DFT (PBEsol) predicts that trigonal AlInNSb (P3m1) (remark: doubtful) has an average Fermi velocity of 4.004 10⁵ m/s.

DFT (r2SCAN) predicts that hexagonal zirconium mononitride (P63/mmc) (remark: doubtful) has an average Fermi velocity of 4.747 10⁵ m/s.

DFT-LDA gives L10 CuNi an average Fermi velocity of 2.794 10⁵ m/s.

DFT (r2SCAN) predicts that NiCu3 (R-3m) has an average Fermi velocity of 5.749 10⁵ m/s.

DFT (PBE) predicts that rhombohedral AuPd (R-3m) has an average Fermi velocity of 5.144 10⁵ m/s.

DFT-LDA gives rhombohedral titanium(IV) telluride (R3m) an average Fermi velocity of 2.473 10⁵ m/s.

DFT (PBEsol) gives InBi (P4/nmm) an average Fermi velocity of 6.673 10⁵ m/s.

PBEsol+SOC predicts that cubic Sn3Y (Pm-3m) has an average Fermi velocity of 6.799 10⁵ m/s.

DFT (PBE) gives tetragonal lithium cobaltate (P4/mmm) an average Fermi velocity of 3.297 10⁵ m/s, a spin polarization around the Fermi energy of -46.29 % and a maximum local spin moment of 1.931 Bohr magnetons.

DFT (PBEsol) predicts that FeMn (Pm-3m) has an average Fermi velocity of 3.227 10⁵ m/s, a spin polarization around the Fermi energy of 47.43 % and a maximum local spin moment of 1.717 Bohr magnetons.

DFT (PBEsol) predicts that B33 NiTi (remark: doubtful) has an average Fermi velocity of 2.107 10⁵ m/s.

rVV10 gives AuCu3-type In3Y (remark: doubtful) an average Fermi velocity of 6.597 10⁵ m/s.

DFT (PBE) predicts that hexagonal AgCo (P-6m2) has an average Fermi velocity of 3.410 10⁵ m/s, a spin polarization around the Fermi energy of -70.57 % and a maximum local spin moment of 1.852 Bohr magnetons.

DFT (PBE) gives tetragonal Al3Cu (P4/mmm) an average Fermi velocity of 11.13 10⁵ m/s.

DFT (r2SCAN) predicts that SnGe (P63/mmc) has an average Fermi velocity of 9.711 10⁵ m/s.

DFT (r2SCAN) predicts that B2 cobalt monoaluminide (remark: doubtful) has an average Fermi velocity of 3.098 10⁵ m/s.

PBE+D3(BJ) predicts that Ag (Fm-3m) has an average Fermi velocity of 14.12 10⁵ m/s.

DFT-LDA predicts that orthorhombic MgPb (Pmma) has an average Fermi velocity of 11.71 10⁵ m/s.

DFT (PBEsol) predicts that hexagonal hafnium mononitride (P63/mmc) (remark: doubtful) has an average Fermi velocity of 5.122 10⁵ m/s.

WC predicts that hcp Ni (P63/mmc) (remark: doubtful) has an average Fermi velocity of 1.993 10⁵ m/s.

DFT (PBE) gives hcp yttrium (P63/mmc) (remark: doubtful) an average Fermi velocity of 2.661 10⁵ m/s.

DFT (PBE) gives hcp gadolinium metal an average Fermi velocity of 2.277 10⁵ m/s and a maximum local spin moment of 7.220 Bohr magnetons. Experiment gives Gd (P63/mmc) an ordered moment of 6.44 μB (single crystal, for Gd, local 4f moment by spin density integration, below saturation at unstated measurement temperature, excludes conduction electron polarization, polarized neutron diffraction).

DFT (r2SCAN) predicts that rhombohedral AgAl (R-3m) (remark: doubtful) has an average Fermi velocity of 9.029 10⁵ m/s.

DFT (PBEsol) gives rock-salt europium(II) oxide an average Fermi velocity of 1.385 10⁵ m/s and a maximum local spin moment of 6.662 Bohr magnetons. Experimentally, it has an ordered moment of 6.9 μB (rock salt, for Eu).